DFT results

diamond cubic Si, B substitutional adjacent to an interstitial Mn atom, charge 0, spin 2, about Cs symmetry, nucleus: Si with 4 Si at 2.35 to 2.42 Å and 1 Mn at 2.81 Å, 2.81 Å from the atom with the most spin, mean of 2 alike; PBEsol on HSE06 geometries (remark: the isotropic part lacks core polarization); A_iso(²⁹Si) -4.14 MHz; A_dip(²⁹Si) (A∥ = A_iso + 2A_dip) -0.22 MHz